GGA-PBE gives Ti2NiCu (P21/m) (-0.75% uniaxial strain along [001]) a N(E) within ~0.2 eV of EF of 0.674 states/eV per atom.